{"formula": "tetragonal RuIr4", "sg": "#87", "case": "(100) facet, 9.0 Å film", "xc": "HSE06 hybrid DFT", "calculated Eg [eV]": 0.00}
{"formula": "monoclinic Cd2Hg2STe3", "sg": "#8", "case": "(010) facet, 6.7 Å film", "xc": "HSE06 hybrid DFT", "calculated Eg [eV]": 1.75}
{"formula": "orthorhombic Ca2Fe2P2CN", "sg": "#74", "xc": "r2SCAN+rVV10", "calculated Eg [eV]": 0.00}
{"formula": "tetragonal Fe3Co2Pd", "sg": "#123", "case": "(110) facet, 3.8 Å film", "xc": "PBEsol+SOC", "calculated Eg [eV]": 0.00}
{"formula": "TaIr2", "sg": "Cmmm", "xc": "BLYP", "calculated Eg [eV]": 0.00}
{"formula": "monoclinic AgCrO3F", "sg": "#12", "case": "two-dimensional (2D) nanosheet, 2 layers", "xc": "r2SCAN+rVV10", "calculated Eg [eV]": 1.46}
{"formula": "hexagonal TaCo6Si6", "sg": "#191", "case": "(10-11) facet, 10.9 Å film", "xc": "HSE06 hybrid DFT", "calculated Eg [eV]": 0.00}
{"formula": "monoclinic ordered Na0.75Li0.25O", "sg": "#8", "xc": "r2SCANh", "calculated Eg [eV]": 3.73}
{"formula": "tetragonal AgSn4Sb5", "sg": "#139", "xc": "HSE06 hybrid DFT", "calculated Eg [eV]": 0.00}
{"formula": "monoclinic Ba2Ta2O7", "sg": "#12", "case": "(110) facet, 6.2 Å film", "xc": "DFT (PBEsol)", "calculated Eg [eV]": 3.90}
{"formula": "orthorhombic CdWSe4", "sg": "#30", "xc": "DFT (PBEsol)", "calculated Eg [eV]": 0.00}
{"formula": "rhombohedral HfAuN", "sg": "#166", "case": "(10-11) facet, 12.1 Å film", "xc": "r2SCAN meta-GGA", "remark": "doubtful: the cells may differ in a second way, such as a distortion that only some of them made, so their differences needn't come from the stated change", "calculated Eg [eV]": 0.56}
{"formula": "tetragonal RhPt2Ni2Al5", "sg": "#123", "case": "(110) facet, 8.3 Å film", "xc": "r2SCAN+rVV10", "calculated Eg [eV]": 0.00}
{"formula": "rhombohedral ordered AlP0.5As0.5", "sg": "#166", "xc": "HSE06 hybrid DFT", "calculated Eg [eV]": 0.00}
{"formula": "cubic Cs3CrF6", "sg": "#225", "xc": "DFT (PBEsol)", "calculated Eg [eV]": 2.40}
{"formula": "orthorhombic SrS3", "sg": "#41", "case": "(010) facet, 8.1 Å film", "xc": "optB88-vdW", "calculated Eg [eV]": 1.51}